First-principles data

Formula  Space group  Functional  Remark  Onset of direct absorption at 1 per μm [eV]  Calculated onset above band gap [eV]  Onset of direct absorption at 10 per μm [eV]  Direct absorption at 589 nm [per μm]  Efficiency of an ideal solar cell 0.5 μm thick by direct absorption [%]
SiSe2  P21/c  r2SCAN+rVV10 shifted to the HSE06 gap  -  3.43  0.34  3.73  0.00  1.7
trigonal CEr2N2O2  P-3m1  r2SCAN shifted to the HSE06 gap  4f levels left out  6.11  0.87  6.46  0.00  0.0
trigonal Cl6CrLiRb2  P-3m1  r2SCAN+U+rVV10 shifted to the HSE06 gap  -  4.36  0.23  4.63  0.00  0.0
trigonal CrF6Mg  P312  r2SCAN+U shifted to the HSE06 gap  -  3.21  0.08  4.74  0.00  1.5